DFT results

Calculations on Ir(C2H4)2(acac) adsorbed on Ir(211) precovered with 7.7 CO per nm² (1.82 nm² cell, acac: acetylacetonate) with rev-vdW-DF2 yield an adsorbate net charge from Bader charge analysis of 0.53 e, a ΔΦ_ads of -1.06 eV and a harmonic ν_max of the adsorbate of 3172 cm-1.
Calculations on interstitial hydrogen in low-density amorphous InGaZnO4 (5.53 g/cm³) (charge -1, with H bonded to Ga at 1.54 Å, and 2.62 Å from the nearest O) with r2SCAN meta-GGA (remark: a learned potential made the glass; this method's wavenumbers just missed their lab check) yield a largest harmonic wavenumber of the hydrogen vibrations of 2025 cm-1 and a net Bader charge of H of -0.37 e.
Calculations on the Mg–Zn complex (Mg_Al–Zn_Al) in 2H-AlN (charge 0, spin 1, about Cs symmetry, nucleus: Al with 4 N at 1.84 to 1.92 Å, 3.84 Å from the atom with the most spin, mean of 2 alike) with HSE06 hybrid DFT yield an e²qQ/h of ²⁷Al of 5.67 MHz, an electric field gradient asymmetry parameter of 0.42, a N↑ − N↓ in the atom's Voronoi cell of -0.002 electrons, a spin-up minus spin-down s occupation in the atom's PAW sphere of -0.003 electrons, a p contribution to the site's PAW-sphere spin magnetisation of -0.004 electrons and a d-projected spin magnetization within the atom's PAW sphere of 0.004 electrons.
With RPBE, we obtain for GB diffusion of Ar in the Σ5 (210)[001] symmetric tilt GB of fcc Rh (remark: the same calculation in r2SCAN missed its lab check) a ΔE_seg (reference: most stable solute site in bulk Rh, negative = segregation favored) of -2.32 eV.
Calculations on interstitial O next to interstitial O in zinc-blende SiGe [F-43m] (an ordered alloy, charge 0, Cs symmetry, local vibrational mode: the highest of 7, mainly a stretch of Si-O) with r2SCAN meta-GGA yield a vibrational frequency in the harmonic approximation of 981 cm-1, a harmonic wavenumber for a supercell of 64 lattice sites with single-k-point sampling of 975 cm-1, a harmonic frequency with ¹⁸O replacing ¹⁶O at both O sites of the defect of 942 cm-1 and a harmonic wavenumber for ²⁸Si → ³⁰Si substitution at a site 1.61 Å from the O atom of the defect of 973 cm-1.
Calculations on an O atom (bonded to 1 Ga and 2 Zn; 2.75 Å from the defect) at an O vacancy with one H 3.1 Å away (charge -1; as H on metal; the missing O was bonded to 3 Ga; the metals nearest to the vacant site are Ga at 1.6 Å, Ga at 2.3 Å, Ga at 2.6 Å, Ga at 3.0 Å and Zn at 3.2 Å) in amorphous In-Ga-Zn oxide (In:Ga:Zn = 1:4:1) with r2SCAN meta-GGA (remark: such values missed their lab check; a learned potential made the glass; it may ionize in a larger cell; metals trap two of the electrons, and in HSE06 such forms are almost never as stable as charge +1; includes a lasting rearrangement of the glass) yield an oxygen-17 quadrupolar coupling C_Q of 4.07 MHz and a quadrupolar asymmetry parameter ηQ of 0.32.
Calculations on a free-standing (0001) film of 7 cation layers cut from wurtzite (P63mc) AlN (2×2 cell, with 3 × (OH⁻ added on the positive face and H⁺ added on the negative face), doped with 1 In for Al per 33 Å² cell, dopants in the middle layers) with LDA on r2SCAN+rVV10 geometries (remark: not checked against measurements) yield a solution energy (taking up wurtzite InN and giving off wurtzite AlN) of 0.584 eV per In.
With RPBE ΔSCF on r2SCAN+rVV10 geometries, we obtain for a C atom (in C6H6N; bonded to H and 2 C, and to 2 W of the surface) of the adsorbed product of the step aniline → NHPh* + H* (aniline dissociates at a bond to H) on bare W(110) slab (coverage 0.88 per nm²) (remark: not checked against measurements; the product may have lower forms) a core-level C 1s binding-energy shift (relative to C bonded to H and 2 C in gaseous aniline, C-C 1.39 to 1.40 Å, after adding the adsorbate-free surface's work function) of -0.61 eV.
With r2SCAN with a full core hole, we obtain for an O atom (neighbours Zn at 1.94 Å (which has 5 O), In at 2.17 Å (6 O), In at 2.18 Å (6 O), In at 2.38 Å (6 O)) in amorphous phase of In-Ga-Zn-O with 10:1:1 cation stoichiometry (defect-free, quenched sample 5, 1 eV broadening, energy scale calibrated to ZnO's measured peak) (remark: such values missed their lab check; a learned potential made the glass) a leading-edge position of the O K-edge XAS at σ_abs = 0.25 Mb of 531.63 eV, a centre of gravity of the oxygen K-edge X-ray absorption spectrum over 528–548 eV of 538.10 eV, a X-ray absorption peak energy Ep (O K edge, 1st of 3 peaks) of 533.3 eV, an E_peak (O K-edge XAS, 2nd of 3 peaks) of 535.9 eV and an O K-edge XAS peak energy E_peak (3rd of 3) of 538.5 eV.
Calculations on the reaction N-H* + Sb(NMe2)3 → N-Sb(NMe2)2* + HNMe2 (first ligand exchange) on NH2/NH-terminated β-Si3N4(0001) (6.0 NH2 nm⁻², 6.0 NH nm⁻²) (1.50 nm² cell) with RPBE//r2SCAN+rVV10 (remark: not checked against measurements) yield an adsorption energy before reaction (negative if bound) of 0.57 eV, an energy of reaction between isolated reactants and isolated products of 0.22 eV, an E(separated products, best site found) − E(separated reactants) of 0.13 eV and a ΔE_rxn from the separated reactants to the adsorbed products, prior to desorption of 1.34 eV.
With PBE0-D3(BJ)//ωB97X-D3(BJ), we obtain for the gas-phase ion-pair formation e⁻ + AsCl2(hmds) → AsCl(hmds)⁺ + Cl⁻ + e⁻ (hmds: bis(trimethylsilyl)amido) (remark: not checked against measurements) a 0 K thermochemical limit for the reaction of 6.42 eV.
With r2SCAN meta-GGA, we obtain for heavily doped InSb (F-43m) with 6.25% substitution of Sb by S ([S] = 9.0×10²⁰ cm⁻³) (periodic array of neutral dopants, at the undoped r2SCAN+rVV10 lattice, no spin-orbit coupling) (remark: not checked against measurements; the doped cell's gap is inverted) an impurity scattering potential for electrons (rms matrix element times cell volume) at q = 0.96 Å⁻¹ and 0.72 eV from the conduction band edge of 100 eV Å³.
With r2SCAN meta-GGA, we obtain for Mo on Ga's site in β-Ga2O3 [C2/m] (on the Ga site with 6 O neighbours at a mean 2.00 Å, net spin 1 μB at charge +2 and 2 μB at charge +1) (remark: the host also self-traps holes; such barriers missed their lab check, and real ones can be far lower) an Eb,p (classical, CC diagram, q = +1 before capture) of 0.08 eV and a Marcus barrier for hole capture in charge state +1 of 0.07 eV.
With r2SCAN meta-GGA, we obtain for a Zn atom (bonded to 4 O; 2.05 Å from the defect) at an O vacancy (charge +2; the missing O was bonded to 4 Zn; nearest metals Zn at 2.0 Å, Zn at 2.1 Å, Zn at 2.3 Å, Zn at 2.5 Å and Zn at 3.3 Å) in amorphous In-Zn-O with In:Zn = 1:5 (remark: not checked against measurements; a learned potential made the glass; includes a lasting rearrangement of the glass; without the cell's charged background, about 0.2 eV higher per unit of positive charge; with the core hole its sign may differ) an initial-state Zn 1s core-level binding energy shift relative to the Zn average in the defect-free film of 0.42 eV and an initial-state zinc 1s core-electron binding energy minus that of the same atom without the defect of 0.16 eV.
With rev-vdW-DF2, we obtain for PtSSe(Se-Pt-S)/ZrS2 on sliding AbC AcB → AbC BaC, PtSSe on top and its atoms listed from the bottom (sites lettered from the bottom, anions in capitals, strained to a common lattice) (remark: not checked against measurements) an in-plane lattice constant of 3.643 Å, a change in the electrostatic potential step (top vacuum minus bottom vacuum) of -121.9 mV and a 2D ferroelectric polarization (half the magnitude of the out-of-plane dipole change per area on switching) of 0.540 pC/m.
With r2SCAN+rVV10, we obtain for Ti-site co-substituted α-PbO2-type TiO2 (2 La + 1 W, 16-f.u. cell) (lowest arrangement found, stress-free, space group P1) (remark: not checked against measurements; the α-PbO2-type cell is partly reconstructed; the α-PbO2-type cell's phonons weren't tested) a mean titanium–ligand distance of 1.928 Å, an ECoN(Ti) of 5.2, a mean tungsten–ligand distance of 1.892 Å, an ECoN(W) of 5.4, a mean lanthanum–ligand distance of 2.430 Å and an ECoN(La) of 7.
With RPBE on rescaled r2SCAN geometries, we obtain for a free-standing 2.98 nm thick (001) film of TiSi2 [Fddd] (with a the shortest axis and c the longest, 14 atomic layers, with 5.1 N atoms/nm² adsorbed in an ordered layer on the top face) (remark: not checked against measurements) an adsorption energy per N atom relative to ½ N2 (negative = bound, no ZPE) of -1.03 eV.
Calculations on a C atom (bonded to 2 H, N and C; one of 2 alike) of intact adsorbed HNEt2 on bare Cu(111) slab (coverage 1.14 per nm²) with r2SCAN ΔSCF on r2SCAN+rVV10 geometries (remark: its lab check passed, but had no case like this; the hole is probably overscreened in this small cell) yield a C 1s binding energy (referenced to the Fermi level, calibrated to one measured line) of 285.81 eV.
With r2SCAN+rVV10, we obtain for a shorted capacitor of polar (Pca21) ZrO2 (001) between Ti-ended TiN(111) electrodes (8 cation planes thick, rock-salt TiN strained to fit the film, abrupt single-domain model, polarization counted from cubic fluorite, with 1/2 O removed and 1/2 N added for each outermost cation at its top interface, polarized away from the top interface, at the interface that the polarization points away from) (remark: not checked against measurements) a number of contacts from film Zr to electrode Ti, normalized by interface area of 25.0 per nm², a minimum Zr(film)–Ti(electrode) interatomic distance d_min of 2.89 Å and an average Zr–Ti contact length (Zr in the film, Ti in the electrode) of 3.43 Å.
With r2SCAN meta-GGA, we obtain for the Mn–Mn solute pair (both atoms on Cu lattice sites) in tetragonal CuAl2 [#140] (θ phase structure, 96-site supercell, 4.84 Å apart, on lattice sites 4.79 Å apart, sharing 1 host neighbour, antiparallel moments) (remark: not checked against measurements; the functionals find different magnetic states) an energy of another magnetic state above this one, with parallel moments of 0.043 eV.
Calculations on O-site vacancy in amorphous quaternary In–Al–Zn–O, In:Al:Zn = 3:1:2 (mean over sites, Fermi level at the conduction band minimum, against ½O2) with HSE06 (relaxed in HSE06) (remark: a learned potential made the glass; not checked against measurements; some of its traps are shallow in r2SCAN, and may ionise in a larger cell) yield a formation energy in charge state 0 of 3.58 eV.
Calculations on the reaction MoH2(NH3)Cp2* → MoH2Cp2* + NH3* on Mo/N-terminated β-Mo2N(001) with harmonic transition-state theory on rev-vdW-DF2 (remark: this method missed its lab check on barriers; an adsorbate's ring lies on the surface, and has nearly left its metal; the program warned about an electronic state; the barrier may be far too high, as the path may not begin at the reactant's lowest pose) yield a log₁₀(k_−1/s⁻¹), reverse step, per site with θ = 1 for each reacting adsorbate, T = 300 °C of -3.3.
Calculations on 6-atom Bi cluster on clean Si(100), p(2×2) asymmetric-dimer reconstruction (unreacted with the surface) with DFT (PBEsol) (remark: the same calculation in r2SCAN+rVV10 missed its lab check) yield an E_upright/heaped − E_flat of 0.70 eV.
With transition-state theory on rev-vdW-DF2//r2SCAN+rVV10, we obtain for the etch step (*Ge)2GeI2 → the surface without it + GeI2(g) (GeI2 leaving; once the site has reacted with 1 HI) on Ge(100)-(2×1):H with one H per dimer atom (1.28 nm² cell) (remark: r2SCAN+rVV10 missed its lab check on barriers; the products lie above the transition state; the saddle may be that of another motion) a log10 of the barrier-crossing rate constant in s⁻¹ at 25 °C of -5.1, a log10 of the barrier-crossing rate constant in s⁻¹ at 250 °C of 3.1 and a log10 of the barrier-crossing rate constant in s⁻¹ at 600 °C of 7.6.
With PBE0-D3(BJ)//ωB97X-D3(BJ), we obtain for the gas-phase oxidative addition RhCl(CO) + HF → RhHClF(CO) (remark: the same calculation in ωB97M-V missed its lab check on transition metals' reaction enthalpies) a heat of reaction ΔH at 298 K of -9.1 kJ mol⁻¹.
Calculations on the reaction Ga(C2H5)3(g) → Ga(C2H5)2* + C2H5* (dissociative adsorption; Ga(C2H5)2 goes to the Sb atom and C2H5 to the Ga atom) at two bonded surface atoms (bare Ga and bare Sb) on clean GaSb (110) (1.58 nm² cell) with transition-state theory on HSE06-D3(BJ)//r2SCAN+rVV10 (remark: r2SCAN+rVV10 missed its lab check on barriers) yield a log10 k (s⁻¹) for barrier crossing from the adsorbed state, 400 °C of 9.3, a log10 k (s⁻¹) for barrier crossing from the adsorbed state, 550 °C of 9.8 and a log10 k (s⁻¹) for barrier crossing from the adsorbed state, 700 °C of 10.2.
With PBE0-D3(BJ) on r2SCAN+rVV10 geometries, we obtain for one Kr atom in amorphous GeSe2 (remark: not checked against measurements; a learned potential made the glass; in some cells one of the path's saddles is unconfirmed, so the barrier may be too low) an energy barrier for permeation from the gas phase to the highest saddle point on the most favourable path through the glass, median across 5 simulation cells of 0.83 eV.
Calculations on the Al–Y complex (Al_Hf–Y_Hf) in orthorhombic HfO2 [#29] (charge -1, spin 1/2, about C1 symmetry, nucleus: O with 2 Hf at 2.05 to 2.09 Å and 1 Y at 2.13 Å, 2.93 Å from the atom with the most spin) with r2SCAN on HSE06 geometries (remark: this charge is never the stable one; the electron may be partly the host's own; the sign means little, as η is near 1) yield a CQ(¹⁷O) of 1.57 MHz.
With PBEsol on HSE06 geometries, we obtain for an O vacancy with added 2 F (charge 0; 0.2 Å into the amorphous Al2O3 from the interface; nearest its centre are F at 0.9 Å, Si at 1.6 Å and F at 1.7 Å) in a stack of amorphous Al2O3 on amorphous SiO2 (remark: atoms' shifts narrowly missed their lab check; one small model of the interface) a defect-induced initial-state Al 2p CLS of a single atom at 2.9 Å from the centre of the defect of -0.65 eV, a defect-induced initial-state O 1s CLS of a single atom at 3.0 Å from the centre of the defect of 0.38 eV, a defect-induced initial-state O 1s CLS of a single atom at 3.2 Å from the centre of the defect of 0.18 eV, an initial-state contribution to the defect-induced O 1s binding-energy shift ΔEB of an individual atom 3.4 Å from the defect center (algebraically lower of 2 distinct shifts at that distance) of -0.03 eV, a defect-induced O 1s core-level binding energy shift (initial-state approximation, single atom at 3.4 Å from the defect centre, higher-valued of 2 groups there) of 0.24 eV and a defect-induced initial-state Si 2p CLS of a single atom at 3.5 Å from the centre of the defect of 0.08 eV.
Calculations on the transition state of the gas-phase abstraction Co(Me-amd)2 + H → Co(CH3NC(CH2)NCH3)(Me-amd) + H2 (quintet path; Me-amd: N,N'-dimethylacetamidinate) with ωB97X-D3(BJ) yield a modulus of the imaginary frequency ω‡ of 1477 cm-1, a net charge of the first reactant fragment from Hirshfeld population analysis of 0.01 e and a net spin population on the first reactant fragment of 3.58.
Calculations on free-standing TiO2 in the rutile structure (P42/mnm, (110) slab, thickness = 6 cation layers) (2×1 cell, bare, doped with 1 Ce for Ti per 38 Å² cell, dopants in the outermost cation layer) with one-shot HSE06 on r2SCAN+rVV10 orbitals and geometries (remark: not checked against measurements; one-shot gaps come out too wide in this compound; the k-mesh can miss a band edge) yield an electron affinity of the surface near the dopants of 2.73 eV, a χ (surface far from the dopants) of 4.50 eV and a calculated bandgap (counting any surface states) of 3.82 eV.
Calculations on the gas-phase ion-pair formation e⁻ + WCl5(NEt2) → WCl4(NEt2)⁺ + Cl⁻ + e⁻ with ωB97M-V//ωB97X-D3(BJ) (remark: not checked against measurements) yield a 0 K thermochemical limit for the reaction of 6.17 eV.